La₂CoFeSi₄ [#38] by N12 => E_f -0.9 eV atom⁻¹
CaNiCoC₂ [#119] by MS-PBEl => E_f 0.1 eV atom⁻¹
Ba₂SrCaS₄ [#2] by DFT (LDA) (remark: doubtful: it includes the strain energy of another functional's geometry) => E_f -2.4 eV atom⁻¹
PdCo₂Ge₂ [#127] by MACE-MPA-0 (machine-learned potential) => E_f -0.2 eV atom⁻¹